GW (G0W0 from HSE06) predicts that SbBr3 (antimony tribromide) (#2) (external pressure of 1 GPa) has a calculated direct band gap of 3.255 eV.